Computed values

| Crystal | Symmetry | Functional | Density of states within about 0.4 eV of the Fermi level [states/eV per atom] |
|---|---|---|---|
| Mg4Au3As | R-3m | r2SCAN+SOC | 0.260 |
| titanium vanadium carbide (TiV2C2) | Immm | DFT-PBEsol | 0.435 |